- freestanding (001)-oriented monoclinic Hf0.5Zr0.5O2 (P21/c) thin film with a thickness of 6 cation layers, Hf and Zr in alternate planes, 2×1 cell, bare, doped with 1 Ti for Hf per 53 Å² cell, dopants in the outermost cation layer at the face with the lower vacuum level before doping: one-shot HSE06 on r²SCAN+rVV10 orbitals and geometries (remark: the same calculation in r2SCAN+rVV10 missed its lab check; includes a lasting rearrangement of the host) energy change on moving Ti from the slab centre to this site (negative if favourable) -0.960 eV per Ti
- a free-standing (001) film of 6 cation layers cut from antipolar orthorhombic (Pbca) ZrO2, indexed on a 10.1 × 5.3 × 5.1 Å cell, bare, doped with 1 Ti for Zr per 53 Å² cell, dopants in the second cation layer: one-shot HSE06 on r²SCAN+rVV10 orbitals and geometries (remark: the same calculation in r2SCAN+rVV10 missed its lab check; includes a lasting rearrangement of the host) energy change on moving Ti from the slab centre to this site (negative if favourable) -0.292 eV per Ti